DFT results

the gas-phase reaction [Pb(NEt2)2]2 → 2 Pb(NEt2)2 was studied in a collision-limit estimate on r2SCAN-D4//PBE0-D3(BJ) (remark: not checked against measurements), where its upper-limit estimate of log10(k_∞ / s⁻¹) at T = 200 °C equals 6.4, its upper-limit estimate of log10(k_∞ / s⁻¹) at T = 300 °C equals 8.9 and its upper-limit estimate of log10(k_∞ / s⁻¹) at T = 400 °C equals 10.7.

Within a collision-limit estimate on ωB97M(2)//PBE0-D3(BJ), the gas-phase reaction BH3(py) → BH3 + pyridine (py: pyridine) (remark: not checked against measurements) is found to have an upper-limit estimate of log10(k_∞ / s⁻¹) at T = 200 °C of 2.1, an upper-limit estimate of log10(k_∞ / s⁻¹) at T = 300 °C of 4.8 and an upper-limit estimate of log10(k_∞ / s⁻¹) at T = 400 °C of 6.7.

Within r²SCAN, an O self-interstitial (O_i) in monoclinic zirconium oxide [P2_1/c, no. 14] (q = +2) (remark: such values missed their lab check) is found to have an initial-state shift in O 1s core-electron binding energy (ΔCEBE) from its perfect-crystal value, for a single atom 4.1 Å from the defect center of 0.54 eV.

An ordered monolayer of the carboxylic acid C12H22O2 (R-COOH → RCOO* + H*, R = undec-10-enyl, H* on a surface anion) on bare α-Al2O3(0001) slab (surface density 2.56 molecules per nm², 1 in each cell) was studied in rev-vdW-DF2, where its total number of gauche linkages in the tails equals 0 per cell, its mean number of adsorbate–substrate bonds equals 2 per molecule and its average distance from the adsorbate's O to the surface Al atoms it is bonded to equals 1.89 Å.

the aqueous cleavage of the Si-O bond of Si(OSiH3)F2-OSiH3 (a cluster model of SiO2) by water (helped by H3PO4) (3 further explicit waters, etchant at 1 mol/L, associative path) was studied in ωB97M-V/C-PCM//B3LYP-D4 (remark: this method missed its lab check; the change with temperature is unreliable), where its log10(k_Eyring/s⁻¹) per bond at 80 °C with 1 mol/L etchant equals 1.6 and its log10(k_Eyring/s⁻¹) per bond at 160 °C with 1 mol/L etchant equals 1.6.

Within PBEsol (partly with r2SCAN force constants) + T-matrix and Boltzmann transport, interstitial Co (Co_i) in cubic diamond (carbon) (charge -1, defect conc. 1E20 cm-3, w/o free-carrier scattering) (remark: the same calculation in r2SCAN missed its lab check on dopants that give free carriers; from a small supercell, whose images affect the defect strongly) is found to have a κ_L (300 K, massless defect, IFC perturbation only) of 472 W/m·K.

the O-loss step CH3C(O)CHC(CH2)O* → CH3CCHC(CH2)O* + O* on the ScSi(010) slab (Sc/Si-terminated, bulk cell edges c < a < b) was studied in harmonic transition-state theory on r2SCAN+rVV10//rev-vdW-DF2 (remark: the same calculation in rev-vdW-DF2 missed its lab check on barriers; the program warned about an electronic state; the surface itself rearranges), where its log10 of the forward rate coefficient in s⁻¹ at 200 °C equals -2.8, its log10 of the forward rate coefficient in s⁻¹ at 300 °C equals -0.2, its log10 of the forward rate coefficient in s⁻¹ at 400 °C equals 1.7 and its lg(k_rev/s⁻¹) at 300 °C, site-normalised, unit coverages equals 0.5.

the gas-phase dissociation InCl2(OSiMe3) → InCl2 + OSiMe3 was studied in B2GP-PLYP-D3(BJ)//ωB97X-D3(BJ) (remark: not checked against measurements), where its bond dissociation energy D_0 equals 3.79 eV.

Within r²SCAN, SiC [P63mc] (4H polytype, in tension along [0001], other stresses relaxed) is found to have a lowest phonon frequency at 12.5% tensile strain (small-supercell wavevectors, translational modes excluded, negative if imaginary) of 5.54 THz.

the gas-phase reaction Ru(C2H5)Cp(CO) + Si(OH)(NH2)3 → RuH(OSi(NH2)3)(C2H5)Cp(CO) (second reactant: a molecular model of a silanol on nitride; surface modeled: silicon nitride) was studied in r2SCAN-D4//ωB97X-D3(BJ) (remark: not checked against measurements; a species has a lower, rearranged form), where its reaction enthalpy ΔH_r (298 K) equals 28.0 kJ mol⁻¹.

Within scalar-relativistic MP2, an isolated Ca⁰–Br⁰ atom pair (lowest state found, referenced to the free atoms) (remark: not checked against measurements) is found to have an interaction energy at a separation of 0.4 Å of 2491.2 eV, an interaction energy at a separation of 0.45 Å of 1767.6 eV, an interaction energy at a separation of 0.5 Å of 1274.2 eV, an interaction energy at a separation of 0.6 Å of 720.9 eV, an interaction energy at a separation of 0.7 Å of 447.2 eV and an interaction energy at a separation of 0.8 Å of 292.0 eV.

Sn-doped SrTiO3 perovskite (1 Sn replacing Ti per 8 f.u.) (stress-free, space group R3, pseudocubic axes a ≤ b ≤ c) was studied in LDA (remark: not checked against measurements; the cell is polar, so this may be a frozen ferroelectric's response; omits the quantum motion that keeps real SrTiO3 non-polar; includes local shifts around the defects), where its ionic polarization calculated from formal charges equals 6.9 μC/cm2.

An O atom (bonded to 2 Ga and 1 Zn; to 1 In, 2 Ga and 1 Zn without the defect; 3.40 Å from the defect) at an O vacancy (charge +2; the missing O was bonded to 1 In and 2 Ga; nearest metals Ga at 1.9 Å, Ga at 2.0 Å, In at 2.6 Å, In at 3.0 Å and Zn at 3.5 Å) in low-density a-InGaZnO4 (ρ = 5.24 g/cm³) was studied in r²SCAN (remark: not checked against measurements; a learned potential made the glass; without the cell's charged background, about 0.2 eV higher per unit of positive charge; with the core hole its sign may differ), where its initial-state chemical shift of the O 1s binding energy from its mean in the defect-free film equals -0.32 eV and its initial-state chemical shift of the O 1s XPS binding energy from the same atom's defect-free value equals -0.28 eV.

cleavage of the CH2ClCH2–Cl bond in gas-phase CH2ClCH2Cl (parent molecule: 1,2-dichloroethane) was studied in r2SCAN-D4//ωB97X-D3(BJ) (remark: not checked against measurements), where its bond dissociation energy D_0 equals 3.37 eV.

A C atom (in C6H14NSi; bonded to H, N and 2 C; one of 2 alike) of reacted SiH3(NiPr2) (split into C6H14NSi (on Ir) and 3 × H (on Ir)) on pristine Ir(111) (adsorbed at an areal density of 0.98/nm²) was studied in PBEsol ΔSCF on r2SCAN+rVV10 geometries (remark: its lab check passed, but had no case like this; other products may be lower; the hole is probably overscreened in this small cell; a charge-transfer final state, so the main line may lie higher), where its Fermi-referenced C 1s XPS binding energy calibrated to a single measured peak equals 285.95 eV.

The band of the bend of SiH bonded to three Si (mixed with the Si-N stretch of NH2 bonded to Si; 7 modes per cell) at the reacting site after the step N-H* + HfCl4 → N-HfCl3* + HCl on Si(100)-(2×1) with coadsorbed NH2 and H (one pair per dimer, all NH2 along one edge of the dimer row) (cell covering 1.2 square nanometres) was studied in PBEsol (remark: the product may have lower forms; less sure, as it couples to atoms that were held), where its intensity-weighted band center in the harmonic approximation equals 583 1/cm.

Within harmonic transition-state theory on r2SCAN+rVV10//rev-vdW-DF2, CF3C(O)2CHC(CF3)O* dissociation into CHC(CF3)O* and CF3C(O)O* on Cu(111) (remark: the same calculation in rev-vdW-DF2 missed its lab check on barriers) is found to have a log10 of the forward rate coefficient in s⁻¹ at 200 °C of 6.2, a log10 of the forward rate coefficient in s⁻¹ at 300 °C of 7.4, a log10 of the forward rate coefficient in s⁻¹ at 400 °C of 8.3 and a lg(k_rev/s⁻¹) at 300 °C, site-normalised, unit coverages of 3.3.

Within rev-vdW-DF2 on r2SCAN+rVV10 geometries, the reaction Si-N + H2O → Si-OH + H-N of one molecule with one Si-N bond in Si2N2O (amorphous) (for cleavage of one 1.79 Å bond selected for a low transition-state energy, where the attacked Si has 4 N neighbors and the departing N has 3 Si neighbors, with angles of 93° and 156° to the bond at that N) (remark: the same calculation in r2SCAN+rVV10 missed its lab check on reaction energies; a learned potential made the glass) is found to have a reaction energy ΔE referenced to the isolated molecule and the bare glass, negative if favorable of -0.90 eV.

Within rev-vdW-DF2, Al(EtCp)I adsorbed on Al/Ir-terminated IrAl(110) (remark: some starts fell apart, so it may be short-lived) is found to have an internal Al-I bond length of the adsorbate of 2.53 Å.

Within HSE06, interstitial C (C_i) in β-trisilicon tetranitride (charge state 0, S = 1, approximately Cs symmetry) is found to have a total spin-up minus spin-down population of the C atoms of 0.11 electrons, a total spin-up minus spin-down population of the N atoms of 1.70 electrons and a total spin-up minus spin-down population of the Si atoms of 0.19 electrons.

Within PBEsol (partly with r2SCAN force constants) + T-matrix and Boltzmann transport, a Sb atom occupying an As lattice site (SbAs) in cubic boron monoarsenide (neutral defects, 1 × 10²⁰ cm⁻³, 300 K, RTA) (remark: the same calculation in r2SCAN missed its lab check) is found to have a frequency below which phonons carry 50% of the heat of 4.4 THz and a mean free path below which phonons carry 50% of the heat of 220 nm.

the gas-phase abstraction Mo(PhEt)2 + OH → Mo(cyclo[C(CHCH3)CHCHCHCHCH])(PhEt) + H2O (PhEt: ethylbenzene) was studied in ωB97M-V//ωB97X-D3(BJ) (remark: this method missed its lab check on activation energies), where its ΔH‡(298 K) relative to separated reactants on the doublet surface equals -94.2 kJ mol⁻¹.

Heusler LuCu2In [Fm-3m] was studied in RPBE (remark: not checked against measurements), where its S_F, summed over both spins equals 22.2 Å⁻², its v_F (Fermi-surface average) equals 7.63 ×10⁵ m/s and its density of states at the Fermi level equals 0.372 states/(eV atom).

the gas-phase reaction RhH(CO)4 → RhH(CO)3 + CO was studied in a collision-limit estimate on ωB97M-V//PBE0-D3(BJ) with Lindemann falloff (remark: not checked against measurements), where its log10 of the upper limit to the rate constant in s⁻¹ at 300 °C in 100 Pa of N2 equals 6.5.